1. cubic Laves phase MgZn2: DFT-r2SCAN resistivity ρ at 300 K 6.4 μΩ-cm [measured: MgZn2 (P63/mmc): resistivity = 26.6 μΩ cm (298 K)]